Simulation summary

When the removal of one surface atom as H2O(g) on fluorinated anatase TiO2(001) with 4.7 terminal F per nm², after adsorption of 1.6 HF per nm² (A = 1.28 nm² per surface cell) is calculated with RPBE//r2SCAN+rVV10 (remark: not checked against measurements; a rebuilt layer, which a real surface needn't reach; an upper bound), the lowest removal energy found among the sites, with any ligands supplied by the surface is 0.59 eV.

We ran rev-vdW-DF2//r2SCAN+rVV10 on the removal of one surface atom as H2O(g) on pristine Cu2O(111) after adsorption of 2.4 HBr/nm² (A = 1.24 nm² per surface cell) (remark: not checked against measurements; a rebuilt layer, which a real surface needn't reach; an upper bound) and found that its lowest removal energy found among the sites, with any ligands supplied by the surface is 1.06 eV.

We ran HSE06//r2SCAN+rVV10 on the removal of one surface atom as SiCl4(g) on (11-20) face of 4H-SiC, initially bare, after uptake of 7.5 Cl per square nanometre (A = 1.07 nm² per surface cell) (remark: not checked against measurements; an upper bound) and found that its lowest removal energy found among the sites, with any ligands supplied by the surface is 2.92 eV.

We ran r2SCAN+rVV10 on the removal of one surface atom as NO(g) on initially bare NbN(100), after replacing 2.6 N per nm² by O (0.78 nm² cell) (remark: not checked against measurements; a rebuilt layer, which a real surface needn't reach; an upper bound) and found that its lowest removal energy found among the sites, with any ligands supplied by the surface is 7.68 eV.

We ran r2SCAN+rVV10 on the removal of one surface atom as Nb(g) on I/Nb(110) with 3.3 I atoms nm⁻² adsorbed on the originally clean surface (A = 0.92 nm² per surface cell) (remark: not checked against measurements; an upper bound) and found that its lowest removal energy found among the sites, with any ligands supplied by the surface is 7.92 eV.

We ran rev-vdW-DF2//r2SCAN+rVV10 on the removal of one surface atom as Pd(g) on Cl/Pd(100) with 9.9 Cl atoms nm⁻² adsorbed on the originally clean surface (A = 1.21 nm² per surface cell) (remark: not checked against measurements; an upper bound; its electronic state is in doubt; r2SCAN+rVV10's magnetism here may be an artefact) and found that its lowest removal energy found among the sites, with any ligands supplied by the surface is 4.15 eV.

When the removal of one surface atom as CBr2(g) on diamond(100)-(2×1), with one H on each dimer atom, after replacing 4.0 H per nm² by Br (A = 1.01 nm² per surface cell) is calculated with rev-vdW-DF2//r2SCAN+rVV10 (remark: not checked against measurements; an upper bound), the lowest removal energy found among the sites, with any ligands supplied by the surface is 9.77 eV.

When the removal of one surface atom as SrF2(g) on initially clean SrO-terminated tetragonal SrTiO3(001) slab with 2.5 HF per square nanometre adsorbed (A = 1.21 nm² per surface cell) is calculated with r2SCAN+rVV10 (remark: not checked against measurements; an upper bound), the lowest removal energy found among the sites, with any ligands supplied by the surface is 4.78 eV.

When the removal of one surface atom as SiCl(g) on clean (2×2) adatom-reconstructed Si(111) surface, with rest atoms, after uptake of 2.6 Cl atoms/nm² (A = 1.53 nm² per surface cell) is calculated with r2SCAN+rVV10 (remark: not checked against measurements; a rebuilt layer, which a real surface needn't reach; an upper bound), the lowest removal energy found among the sites, with any ligands supplied by the surface is 4.66 eV.

When the removal of one surface atom as H2O(g) on fluorinated monoclinic HfO2(001) with a bridging F density of 7.6 nm⁻², after HF adsorption at 3.8 nm⁻² (A = 1.05 nm² per surface cell) is calculated with rev-vdW-DF2//r2SCAN+rVV10 (remark: not checked against measurements; an upper bound; the starting surface has a lower form), the lowest removal energy found among the sites, with any ligands supplied by the surface is 1.76 eV.

We ran RPBE//r2SCAN+rVV10 on the removal of one surface atom as GeCl2(g) on Ge(111):Cl with one Cl on every top-layer Ge atom, plus 3.2 adsorbed Cl per nm² (A = 1.25 nm² per surface cell) (remark: not checked against measurements; a rebuilt layer, which a real surface needn't reach; an upper bound) and found that its lowest removal energy found among the sites, with any ligands supplied by the surface is 0.12 eV.

We ran HSE06//r2SCAN+rVV10 on the removal of one surface atom as Ga(g) on clean GaAs(110) surface after uptake of 26.6 O atoms/nm² (A = 1.35 nm² per surface cell) (remark: not checked against measurements; a rebuilt layer, which a real surface needn't reach; an upper bound) and found that its lowest removal energy found among the sites, with any ligands supplied by the surface is 6.51 eV.